First-principles data

PBEsol on HSE06 geometries run on wurtzite AlN in P63mc, B on Al's site next to Si on Al's site, charge 0, spin 1/2, about C1 symmetry, nucleus: Al with 4 N at 1.88 to 1.93 Å, 2.48 Å from the atom with the most spin (remark: the isotropic part lacks core polarization) finished: isotropic ²⁷Al hyperfine coupling a = -2.09 MHz, axial ²⁷Al hyperfine coupling b (A∥ = a + 2b) = 5.50 MHz
r2SCAN on HSE06 geometries run on α-Al2O3 in R-3c, interstitial Ir, charge +2, spin 1/2, about Ci symmetry, nucleus: Al with 6 O at 1.82 to 2.08 Å, 2.87 Å from the atom with the most spin, mean of 2 alike (remark: the isotropic part lacks core polarization) finished: isotropic ²⁷Al hyperfine coupling a = -2.93 MHz, axial ²⁷Al hyperfine coupling b (A∥ = a + 2b) = 0.57 MHz